| formula | case | theory | remark | result |
|---|---|---|---|---|
| α-cristobalite SiO2(101) with a single-silanol density of 4.9 nm⁻² | band of the antisymmetric N-C stretch of CH3 bonded to N (mixed with the rock of CH3 bonded to N; the lower in wavenumber of 2 such; one mode per cell) at the reacting site after the step O-SiMe3* + ZrCp(NMe2)3 → O-Zr(C5H5)(NMe2)2* + SiMe3(NMe2) (earlier: SiMe3(NMe2) binds at O-H and loses NMe2 as HNMe2), 1.6 nm² cell | rev-vdW-DF2 | the product may have lower forms | mean length of the stretching bonds 1.466 Å |
| amorphous InGaZnO4 surface model (OH coverage = 6.9 nm⁻²) | band of the Ga-O stretch of OH bonded to Ga (the higher in wavenumber of 2 such; one mode per cell) at the reacting site before the step O-HfCl3* + H2O → O-HfCl2(OH)* + HCl (earlier: HfCl4 binds at O-H and loses Cl as HCl), 1.2 nm² cell | rev-vdW-DF2 | one small patch, and a learned potential made the glass; other bonds also changed, which the equation doesn't show | mean length of the stretching bonds 1.805 Å |
| bare monoclinic HfO2 (-111) slab | band of the symmetric C-H stretch of CH3 bonded to N (the lower in wavenumber of 2 such; 2 modes per cell) at the reacting site after the step SiMe2(NMe2)2 → SiMe2(NMe2)* + NMe2*, 1.3 nm² cell | rev-vdW-DF2 | the product may have lower forms | mean length of the stretching bonds 1.113 Å |
| clean (0001) surface of the β polymorph of Si3N4 | band of the Si-C stretch of CH3 bonded to two Si (one mode per cell) at the reacting site after the step SiMe3(NMe2) → SiMe3* + NMe2*, 1.5 nm² cell | r²SCAN+rVV10 | the product may have lower forms | mean length of the stretching bonds 1.917 Å; Cartesian force constant between the bond's two atoms (along the bond) 9.7 eV/Å² |
| clean Si(001)-2×1 | band of the Ge-H stretch of GeH bonded to Ge and two Si (one mode per cell) at the reacting site after the step Ge2H6(g) → Ge2H5* + H* (at the two atoms of one dimer (bare Ge and bare Ge)), 2.4 nm² cell | r²SCAN+rVV10 | the product may have lower forms | mean length of the stretching bonds 1.540 Å; Cartesian force constant between the bond's two atoms (along the bond) 15.1 eV/Å² |
| Si0.5Ge0.5(100) surface with OH on the dimer Si and H on the dimer Ge, in a zigzag pattern along each row | band of the Ge-H stretch of GeH bonded to Ge and two Si (one mode per cell) at the reacting site before the step O-H* + Hf(NMe2)4 → O-Hf(NMe2)3* + HNMe2, 1.2 nm² cell | rev-vdW-DF2 | one random arrangement of the alloy | mean length of the stretching bonds 1.559 Å |
| bare Al(111) surface | band of the Mo-F stretch of F bonded to Al and Mo (mixed with the Al-F stretch of F bonded to Al and Mo; the highest in wavenumber of 3 such; one mode per cell) at the reacting site after the step MoF6 → MoF5* + F*, 1.1 nm² cell | rev-vdW-DF2 | the product may have lower forms | mean length of the stretching bonds 2.090 Å |
| bare Ru(0001) surface | band of the symmetric Ru-Ti stretch of Ti bonded to two Cl and four Ru (mixed with the symmetric Ti-Cl stretch of Cl bonded to Ru and Ti; one mode per cell) at the reacting site before the step TiCl2* → TiCl* + Cl* (earlier: TiCl4 dissociates at its bond to Cl, then the fragment gives Cl to the face), 1.0 nm² cell | rev-vdW-DF2 | - | mean length of the stretching bonds 2.441 Å |
| clean (0001) face of α-phase Al2O3 | band of the antisymmetric Al-O stretch of O bonded to three Al and Hf (mixed with the symmetric Hf-O stretch of O bonded to three Al and Hf; Al-O stretch of O bonded to three Al and Hf; one mode per cell) at the reacting site after the step HfCl4 → HfCl3* + Cl*, 1.4 nm² cell | rev-vdW-DF2 | other bonds also changed, which the equation doesn't show; the product may have lower forms | mean length of the stretching bonds 1.815 Å |
| hydroxylated hexagonal La2O3(0001) surface with 10.0 OH/nm² | band of the O-H stretch of weakly hydrogen-bonded OH bonded to two La (mixed with the O-H stretch of OH bonded to three La; one mode per cell), 1.2 nm² cell | rev-vdW-DF2 | one of several forms of this termination | mean length of the stretching bonds 0.972 Å |
| germanium (100)-(2×1) surface with one SH group and one hydrogen atom per dimer and the groups lined up on one side of the row | band of the Ge-S stretch of SH bonded to Ge (2 modes per cell) at the reacting site after the step S-H* + Hf(NMe2)4 → S-Hf(NMe2)3* + HNMe2, 1.3 nm² cell | rev-vdW-DF2 | the product may have lower forms | mean length of the stretching bonds 2.271 Å |
| bare bixbyite In2O3(111) | band of the symmetric Mo-O stretch of O bonded to In and Mo (one mode per cell) at the reacting site after the step MoO2Cl2 → MoO2Cl* + Cl*, 1.8 nm² cell | r²SCAN+rVV10 | other bonds also changed, which the equation doesn't show; the product may have lower forms | mean length of the stretching bonds 1.738 Å |